DFT results

DFT (r2SCAN) gives BaAl2Sn2 (I4/mmm) an average volume per atom of 28.6 Å³/atom.
hybrid DFT (HSE06) gives cubic K2Sn2O3 a calculated minimum direct band gap of 1.79 eV.
DFT (r2SCAN) gives Cd3(PO4)2 (R-3m) an E_form of -1.97 eV/atom.
DFT (r2SCAN) predicts that the (001) surface of Zr2GaAl2Sn (Pmma) has a work function of 4.18 eV.
DFT (r2SCAN) predicts that Pr2Rh3Ge5 (Ibam) has an average volume per atom of 18.5 Å³/atom.
DFT (r2SCAN) predicts that GaHf11N12 (P-3m1) has a magnetization M of 0.00 Bohr magnetons per atom.
DFT (r2SCAN) predicts that Hg2PCl2 (C2/m) has an average volume per atom of 24.1 Å³/atom.
r2SCAN+rVV10 predicts that the (130) surface of LaMg2Pd (Cmcm) has a surface energy of 1.10 J/m^2.
r2SCAN+U gives TlCrVO7 (P1) an E_form of -1.64 eV/atom.
DFT (r2SCAN) predicts that orthorhombic perovskite CsCaI3 has an average volume per atom of 46.1 Å³/atom.
DFT (r2SCAN) predicts that LaScSi (I4/mmm) has an average surface energy γ_avg of the Wulff particle of 0.92 J/m^2, a proportion of the equilibrium particle surface occupied by the dominant facet type of 41 %, an ECS flatness of 1.65, an elongation of the equilibrium morphology of 1, a Wulff shape sphericity Ψ of 0.88 and a formation energy of a 5 nm nanoparticle of -0.497 eV/atom.
DFT (PBEsol) predicts that the (111) carbon face of cubic SiC strained by +2% with two-thirds of its sites occupied by hydrogen and the rest by chlorine (remark: counted from the hydrogen-terminated face) has a change in surface stress (Δf) of 0.0679 N/m.
DFT (r2SCAN) gives BaHgO2 (R-3m) an E_form of -1.78 eV/atom.
DD-r2SCANH predicts that MgSO4 (Pnma) has a difference between the lowest direct and fundamental band gaps (E_dir − Eg) in DD-r2SCANH of 0.06 eV.
VASP (PBEsol with hybrid band edges) predicts that BAs, doped with 10^19.36 cm⁻³ Be, grown at 900 °C with anion share 0 and 10^−1 bar of hydrogen, annealed at 700 °C has a log₁₀(p/cm⁻³) of 19.36, an acceptor energy level of 0.0474 eV, a log₁₀ of the concentration of compensating charges in cm⁻³ of 12.11, a common logarithm of the solubility per cubic centimeter of 19.22 and a dopant chemical potential relative to saturation of 0.0662 eV.
DFT (r2SCAN) predicts that CsAlSe2 (C2/c) has a high-frequency dielectric constant of 3.63, a min. optical phonon freq. (Γ point) of 31 1/cm and a highest Γ-point phonon frequency including LO–TO splitting of 441 1/cm.